Simulation summary

[r2SCAN] Mn1 Ni2 Pt1 (#119): avg. Bader charge (Mn) = 0.89 e, avg. Bader charge (Ni) = 0.04 e, avg. Bader charge (Pt) = -0.96 e
[r²SCAN+rVV10] Au1 Bi2 In6 (#10): avg. Bader charge (Au) = -1.02 e, avg. Bader charge (In) = 0.28 e, avg. Bader charge (Bi) = -0.33 e
[r2SCAN] Ga1 Ge3 Ni3 (#148): avg. Bader charge (Ni) = -0.26 e, avg. Bader charge (Ga) = 0.42 e, avg. Bader charge (Ge) = 0.12 e
[r²SCAN+rVV10] La3Y2Se6 (R-3m): avg. Bader charge (La) = 1.53 e, avg. Bader charge (Y) = 1.93 e, avg. Bader charge (Se) = -1.41 e
[r²SCAN+U] Ba2 Ni3 O8 (#12): avg. Bader charge (Ba) = 1.60 e, avg. Bader charge (Ni) = 1.54 e, avg. Bader charge (O) = -0.98 e
[r2SCAN] Ag4 Sr3 Zn4 (#71): avg. Bader charge (Sr) = 1.39 e, avg. Bader charge (Ag) = -0.72 e, avg. Bader charge (Zn) = -0.32 e
[r2SCAN] CaCo3 (R-3m): avg. Bader charge (Ca) = 1.27 e, avg. Bader charge (Co) = -0.42 e
[r2SCAN] low-temperature argyrodite Li6AsS5I: avg. Bader charge (Li) = 0.89 e, avg. Bader charge (As) = 1.23 e, avg. Bader charge (S) = -1.14 e, avg. Bader charge (I) = -0.89 e
[r²SCAN+U+rVV10] Br2 Cl2 Mo1 (#12): avg. Bader charge (Mo) = 1.81 e, avg. Bader charge (Br) = -0.40 e, avg. Bader charge (Cl) = -0.50 e
[r2SCAN] In1 La2 Ni9 (#65): avg. Bader charge (La) = 1.43 e, avg. Bader charge (Ni) = -0.33 e, avg. Bader charge (In) = 0.14 e
[r²SCAN+U] F1 Mg1 Mn5 O9 (#1): avg. Bader charge (Mg) = 1.77 e, avg. Bader charge (Mn) = 1.89 e, avg. Bader charge (O) = -1.16 e, avg. Bader charge (F) = -0.77 e
[r²SCAN+rVV10] C13H21ClO4 (#2): avg. Bader charge (C) = 0.28 e, avg. Bader charge (H) = 0.07 e, avg. Bader charge (O) = -1.19 e, avg. Bader charge (Cl) = -0.33 e
[r2SCAN] Gd1 P1 S4 (#142): avg. Bader charge (Gd) = 1.99 e, avg. Bader charge (P) = 1.66 e, avg. Bader charge (S) = -0.91 e
[r²SCAN+U] AcMn2PaO8 (I-4): avg. Bader charge (Mn) = 1.91 e, avg. Bader charge (Ac) = 2.37 e, avg. Bader charge (Pa) = 3.02 e, avg. Bader charge (O) = -1.15 e
[r²SCAN+rVV10] Cl4 Pt1 Rb2 (#123): avg. Bader charge (Rb) = 0.86 e, avg. Bader charge (Pt) = 0.56 e, avg. Bader charge (Cl) = -0.57 e
[r2SCAN] Cu2 Ga5 Y4 (#10): avg. Bader charge (Y) = 1.57 e, avg. Bader charge (Cu) = -1.00 e, avg. Bader charge (Ga) = -0.86 e
[r2SCAN] Ir1 La6 Ni2 (#14): avg. Bader charge (La) = 0.88 e, avg. Bader charge (Ni) = -1.63 e, avg. Bader charge (Ir) = -1.98 e
[r2SCAN] CrN (Cmcm): avg. Bader charge (Cr) = 1.56 e, avg. Bader charge (N) = -1.56 e
[r²SCAN+U+rVV10] NiMn2Cl6 (C2/m): avg. Bader charge (Ni) = 1.17 e, avg. Bader charge (Mn) = 1.45 e, avg. Bader charge (Cl) = -0.68 e
[r2SCAN] Be1 Ge1 N2 (#33): avg. Bader charge (Be) = 1.73 e, avg. Bader charge (Ge) = 2.07 e, avg. Bader charge (N) = -1.90 e
[r2SCAN] Na1 O6 Pr2 Ru1 (#14): avg. Bader charge (Na) = 0.86 e, avg. Bader charge (Pr) = 2.23 e, avg. Bader charge (Ru) = 2.09 e, avg. Bader charge (O) = -1.24 e
[r²SCAN+U] Cr1 K1 O12 P4 (#12): avg. Bader charge (K) = 0.91 e, avg. Bader charge (Cr) = 2.02 e, avg. Bader charge (P) = 3.88 e, avg. Bader charge (O) = -1.54 e
[r²SCAN+U] cubic perovskite CsVF3: avg. Bader charge (Cs) = 0.90 e, avg. Bader charge (V) = 1.63 e, avg. Bader charge (F) = -0.84 e
[r2SCAN] Cu1 Li1 N2 Sr2 (#136): avg. Bader charge (Li) = 0.85 e, avg. Bader charge (Sr) = 1.40 e, avg. Bader charge (Cu) = 0.04 e, avg. Bader charge (N) = -1.85 e
[r2SCAN] Ca1 La1 Mg2 Ni1 (#123): avg. Bader charge (Ca) = 1.08 e, avg. Bader charge (La) = 0.74 e, avg. Bader charge (Mg) = 0.68 e, avg. Bader charge (Ni) = -3.18 e
[r2SCAN] Mn3 Rh4 Sn1 (#139): avg. Bader charge (Mn) = 0.84 e, avg. Bader charge (Rh) = -0.80 e, avg. Bader charge (Sn) = 0.68 e
[r2SCAN] Ca1 Ir1 Y1 (#12): avg. Bader charge (Ca) = 1.29 e, avg. Bader charge (Y) = 1.11 e, avg. Bader charge (Ir) = -2.41 e
[r2SCAN] Ag6 Sc1 Zr2 (#166): avg. Bader charge (Sc) = 1.46 e, avg. Bader charge (Zr) = 1.20 e, avg. Bader charge (Ag) = -0.64 e
[r2SCAN] Zr5PdIn4 (P4/mmm): avg. Bader charge (Zr) = 0.98 e, avg. Bader charge (Pd) = -1.40 e, avg. Bader charge (In) = -0.88 e
[r²SCAN+rVV10] Bi2 Sb1 Te3 (#164): avg. Bader charge (Bi) = 0.40 e, avg. Bader charge (Sb) = 0.59 e, avg. Bader charge (Te) = -0.47 e
[r2SCAN] As2 Gd1 La1 O2 Zn2 (#99): avg. Bader charge (La) = 2.01 e, avg. Bader charge (Gd) = 2.06 e, avg. Bader charge (Zn) = 0.52 e, avg. Bader charge (As) = -1.20 e, avg. Bader charge (O) = -1.36 e
[r2SCAN] Ga1 Mn2 Ti3 (#123): avg. Bader charge (Ti) = 1.17 e, avg. Bader charge (Mn) = -1.23 e, avg. Bader charge (Ga) = -1.04 e